Task: estimate the r2SCAN result for hexagonal Ti₂TaAlC₂ in P6₃/mmc.
Answer: modulus of rigidity (G) 134 GPa and Young's modulus 322 GPa

Task: estimate the r2SCAN result for AlTa2O6 in P42/mnm (gap: HSE06, wavelength: 589, thickness: 500).
Answer: calculated Kane energy at the minimum direct band gap 0.09 eV

Task: estimate the r2SCAN+rVV10 result for rhombohedral HgBiSb in R3m.
Answer: formation energy from the elements 0.08 eV per atom

Q: What does r2SCAN give for Sr2Rh2Zn in Immm?
A: The crystallographic density Dx is 6.61 g/cm3, the E_compound − E_competing phases is -1 meV atom⁻¹, the E_coh is 3.56 eV per atom and the DOS at EF is 0.41 per eV per atom.

Task: estimate the HSE06 result for orthorhombic Hg₂ZnSe₃ in Imm2.
Answer: calculated Eg^dir 0.47 eV and calculated band gap with SOC 0.37 eV

Task: estimate the HSE06+D3 result for tetragonal Cu₂InGaTe₄ in I-4.
Answer: V/N 27.6 Å3/atom

Q: What does G₀W₀@r2SCAN give for cubic NbMo in Pm-3m?
A: The τe at 2 eV (G₀W₀) is 16.1 fs, the electron IMFP at 2 eV (G0W0) is 10.1 nm, the electron IMFP at 5 eV (G0W0) is 1.3 nm, the inelastic lifetime τ of 2 eV holes in the G0W0 approximation is 5.8 fs and the hot-hole inelastic mean free path λh at 2 eV from one-shot GW is 2.2 nm.

Q: What does r2SCAN give for tetragonal PbLa₄Te₃ in I4/mmm?
A: The magnetic moment is 0.00 Bohr magnetons per atom.